Simulation summary

Within HSE, O on S's site next to a vacancy of W in 2H-WS2 [P63/mmc] is found to have a magnetic moment (q = 0) of 0 Bohr magnetons and a magnetic moment (q = -1) of 1 Bohr magnetons.

a half-Heusler YPdSb(100) slab [#216] (terminated by YSb over Pd, from the bulk band edges) was studied in r²SCAN, where its E_vac − E_VBM equals 3.4 eV.

A hydrogen interstitial (H_i) in trigonal YOF was studied in DD-RSH-CAM, where its ε(+1/−1) − Ev equals 5.28 eV and its Ec − ε(+1/−1) equals 3.26 eV.

An oxygen substitutional on phosphorus (OP) in ZnP4 [#92] (8b position, fractional coordinates 0.01, 0.9, 0.13, optimal growth conditions for forming the defect) was studied in r2SCAN with HSE06 band edges (remark: further charges may be stable), where its energy of defect formation with the Fermi level at the gap centre equals 1.45 eV.

Within HSE, Sc on Mg's site in MgAl2S4 [Pnma] (remark: further charges may be stable) is found to have an ε(+1/0) − Ev of 3.25 eV and an Ec − ε(+1/0) of 0.81 eV.

Within r²SCAN, a random substitutional alloy of BaZr0.762Ti0.238O3 [#221] is found to have a heat of formation of -3.5 eV atom⁻¹.

The interchange of one C atom and one O atom in Ti4C3O [#65] (charge: 0) was studied in r²SCAN, where its formation energy of a close antisite pair equals -0.12 eV.

Within r²SCAN, the (0001) surface of Ca3Ir(CN)3 [P63/m] (ending in Ca3Ir(CN)3 over Ca3Ir(CN)3) is found to have an out-of-plane displacement of outer calcium atoms (positive away from the slab centre) of -0.13 angstrom, an out-of-plane displacement of outer iridium atoms (positive away from the slab centre) of -0.08 angstrom, an out-of-plane displacement of outer carbon atoms (positive away from the slab centre) of 0.10 angstrom and an out-of-plane displacement of outer nitrogen atoms (positive away from the slab centre) of 0.04 angstrom.